{"compound": "LaAgOTe", "space_group": "P4/nmm", "method": "r2SCAN meta-GGA", "rms displacement at 298 K (Te, c) [Å]": 0.098, "rms displacement at 298 K (Te, perpendicular to c) [Å]": 0.101}
{"compound": "B1 yttrium nitride", "system": "600 K", "method": "r2SCAN meta-GGA", "frequency below which heat is carried (50%) [cm-1]": 116, "frequency below which heat is carried (90%) [cm-1]": 323}